Calculated properties

Formula & Case & Theory & Remark & Core-level Zn 2p3/2 binding-energy shift (relative to the substrate's own line) [eV] & Initial-state part of the Zn 2p3/2 shift (relative to the substrate's own line) [eV] \\
\hline
hydroxylated wz-ZnO(0001) (5.6 μ-OH nm⁻²) & surface Zn atom (bonded to 3 O, and to O of the adsorbate; 1.2 Å below the adsorbate-free surface's top heavy atom; one of 2 alike) beside intact adsorbed HCOOH, coverage 0.92 per nm² & r2SCAN ΔSCF on r2SCAN+rVV10 geometries & the slab has an unscreened polarization field; the slab's own field lowers the top's lines by roughly 0.2 eV against the substrate's; at best metastable, as a reacted form is lower; a bond of the surface opens & 0.23 & -0.03 \\